Computed values

Within HSE06 on r²SCAN geometries, a Ga atom (with a share of the trapped electrons; neighbours O at 1.87, 1.89 and 1.92 Å; nearest metal Zn at 2.46 Å; 3.07 Å from the defect) at interstitial H (charge -1; as a hydroxyl; nearest metals Zn at 2.7 Å, In at 2.7 Å, Ga at 3.0 Å, Ga at 3.1 Å and In at 3.2 Å) in amorphous InGaZnO4 of low density (5.24 g/cm³) (remark: such values missed their lab check; a learned potential made the glass; metals trap two of the electrons, and in HSE06 such forms are almost never as stable as charge +1; includes a lasting rearrangement of the glass; the sign means little, as η is near 1) is found to have a ⁷¹Ga quadrupolar coupling constant C_Q of 12.5 MHz and a η (EFG) of 0.88.